formula & functional & remark & D_0 [eV] \\
\hline
reaction Si(CF3)Cl2(g) → SiCl2(g) + CF3(g) & PBE0-D3(BJ)//ωB97X-D3(BJ) & not checked against measurements & 1.74 \\